Computed values

Crystal	System	Theory	Rise of the Mo (at 139.39 fs) [Å]	Rise of the Mo (at 178.99 fs) [Å]
H/Mo(110) at a coverage of 7.2 atoms/nm²	recoil ejection of Mo from the surface, kick along the outward normal to the Mo atom, which has 10 Mo-Mo and 2 Mo-H bonds to the surface and lies 1.11 Å below the highest atom, 0.84 nm² cell at 0 K, one trajectory after a recoil of 8.211 eV	r2SCAN molecular dynamics	3.53	4.00